We ran r²SCAN+rVV10 on SiH3 adsorbed on the bare (111) facet of Rh (coverage 1.01 per nm², reacted: split into SiH (on Rh) and 2 × H (on Rh), 2 Si-H bonds opened) and found that its minimum Si-Rh distance between adsorbate Si and surface Rh is 2.28 Å and its minimum H-Rh distance between adsorbate H and surface Rh is 1.79 Å.